DFT results

Task: estimate the r2SCAN result for BePO2N (Cc, #9).
Answer: total magnetic moment per atom 0.00 μB/atom

Task: estimate the r2SCAN+rVV10, from the optical spectrum result for TaSiAs (P4/nmm, #129).
Answer: intraband plasma frequency 2.86 eV

Task: estimate the r2SCAN, for one domain at 0 K result for LiBe2BS4 (Pmn21).
Answer: magnitude of the longitudinal piezoelectric coefficient d33 along c 0.3 pC/N

Q: What does r2SCAN+rVV10 give for Ag3CsS2 (C2/m, #12)?
A: The density is 6.08 g/cm3, the formation energy with respect to competing phases is -16 meV per atom and the crystal binding energy relative to isolated atoms is 3.25 eV atom⁻¹.

Q: What does r2SCAN give for HfGeS (P4/nmm, #129)?
A: The theoretical E_gap is 0.00 eV.

Task: estimate the HSE06 result for GeCl2 (Pnma, #62).
Answer: theoretical E_gap 3.90 eV

Task: estimate the PBEsol, from the optical spectrum result for Cu2HfSi2 (I4/mmm, #139) (wavelength: 633, thickness: 10).
Answer: intraband plasma frequency 3.52 eV

Q: What does G₀W₀@r2SCAN give for GaAc3O6 (Cmc21, #36) (start: r²SCAN)?
A: The minimum direct G0W0 band gap (r2SCAN starting point) is 5.46 eV and the G₀W₀/r²SCAN gap difference Eg(direct) − Eg(fundamental) is 0.10 eV.

Q: What does r2SCAN+U give for MnF3 (C2/c, #15) (temperature: 300) (remark: without scattering by spins)?
A: The phonon thermal conductivity κph in the direction where it is highest, from the Boltzmann equation with r2SCAN+U at 300 K is 5.93 W/mK, the directionally averaged isotopically pure lattice thermal conductivity κ_lat at 300 K from the Boltzmann transport equation with r²SCAN+U is 4.63 W/mK, the a-axis lattice thermal conductivity κ_lat at 300 K (r2SCAN+U, phonon BTE) is 4.63 W/mK, the b-axis κL at 300 K from the phonon BTE with r2SCAN+U is 3.34 W/mK and the κL along c at 300 K (r2SCAN+U, phonon BTE) is 5.35 W/mK.

Q: What does r2SCAN+rVV10 give for BiSbTeS2 (Pnma, #62)?
A: The volume per atom is 29.8 Å^3/atom.

Q: What does r2SCAN give for cubic Ag2O (Pn-3m)?
A: The total magnetic moment per atom is 0.00 μB/atom.

As measured, TlSbS2 (P-1) has a smallest direct gap of 1.69 eV (300 K, reflectivity). As measured, TlSbS2 (weissbergite, P-1) has a density of 5.79 g/cm³.
Task: estimate the HSE06 result for TlSbS2 (P21/m, #11).
Answer: theoretical minimum direct energy gap 1.70 eV, density 5.96 g/cm3 and formation energy with respect to competing phases 27 meV per atom